Simulation summary

crystal	space group	system	theory	result
LaBiFe2O6	R3, no. 146	under biaxial strain of -0.8% in the (0001) plane	DFT-r2SCAN	net magnetic moment μ 1.0 μB per atom
SnCdSSe	Pm, no. 6	-	rev-vdW-DF2	density 5.853 g/cm^3; average nearest-neighbour interatomic distance 2.731 Å; lattice parameter a 4.142 Å; b-axis length 4.118 Å; unit-cell edge length c 11.38 Å; conventional-cell β 90.37 °